Calculated properties

| formula | system | method | result |
|---|---|---|---|
| FeCo2 | (001) thin film, about 8 Å thick ({0001} on the underlying hexagonal axes) | GGA-PBEsol | lattice constant a 2.444 Å; lattice constant b 12.88 Å; mean distance to the nearest neighbour 2.404 Å; height between the outermost atoms 6.309 Å |
| nevskite (bismuth monoselenide) | point defect Sb_{Bi} (site 1 of 3), 1 in 18 | rev-vdW-DF2 | lattice constant a 4.238 Å; lattice constant c 23.00 Å; mean distance from the doped site to its 3 nearest neighbours 2.966 Å; change in volume per atom -0.248 % |